{"formula": "Al₄Ir₆Rh₃Ag₃", "sg": "No. 8", "xc": "LDA", "remark": "doubtful: it includes the strain energy of another functional's geometry", "heat of formation [eV per atom]": -0.2}